DFT results

Task: estimate the PBEsol result for a (11-20)-oriented surface of RhAl3 intermetallic in P-6m2, no. 187 (5.8 Å thick film).
Answer: surface energy 1.6 J/m2

Task: estimate the BLYP result for potassium sodium tantalum oxide (KNaTa2O6) in R3, no. 146.
Answer: formation energy -2.8 eV/atom

Q: What does PBEsol give for a (11-20)-oriented surface of cadmium mercury selenide (CdHg2Se3) in P3m1, no. 156 (6.5 Å thick film)?
A: The mean distance to the nearest neighbour is 2.603 Å, the distance between the film's outermost nuclei is 4.722 Å and the shortest distance between two atoms is 2.579 Å.

Q: What does r2SCAN give for cobalt palladium nickel germanide (Co2PdNiGe4) in Pm, no. 6?
A: The density of states within about 0.4 eV of the Fermi level is 0.360 states/eV per atom.

Q: What does PBEsol give for a (0001)-oriented film of diindium trioxide (thickness ~10 Å, Y replacing the outermost In atoms)?
A: The ionization energy is 3.8 eV.

Task: estimate the PBE result for a (11-20)-oriented surface of NiFe intermetallic in R-3m, no. 166 (7.4 Å thick film).
Answer: density of states within about 0.2 eV of the Fermi level 1.030 states/eV per atom, spin polarisation near the Fermi level -67.45 % and largest spin moment on one atom 2.917 μB

Task: estimate the PBEsol result for a vanadium atom occupying a Ti lattice site in ordered Hf0.75Ti0.25N in Pm-3m, no. 221 (on 1 of 4 sublattice sites).
Answer: substitution energy 1.7 eV

Q: What does PBEsol give for YScGa4N6 in Cm?
A: The static dielectric constant is 13.